a learned potential, on slabs that it relaxed and DFT didn't gives rhombohedral O6SeSr3 in R-3, no. 148 (face: (0 0 1)) an average surface energy of the equilibrium crystal shape from slabs relaxed with a machine-learned potential rather than DFT of 0.99 J m-2, a Wulff area fraction of the main facet family from slabs relaxed with a machine-learning potential but not with DFT of 37 %, an equilibrium crystal shape (ECS) flatness (slabs relaxed by ML potential, not DFT) of 1.01, an elongation of the equilibrium crystal shape from slabs relaxed with a machine-learned potential rather than DFT of 1, an ECS sphericity from MLFF-relaxed slabs without DFT relaxation of 0.94 and an area fraction of {001} facets in the Wulff shape (MLIP-relaxed slabs, no DFT relaxation) of 0.00 %.

r2SCAN meta-GGA predicts that rhombohedral Al3B4O12Sm in R32, no. 155 (remark: 4f levels left out) has a calculated bandgap energy of 6.0 eV.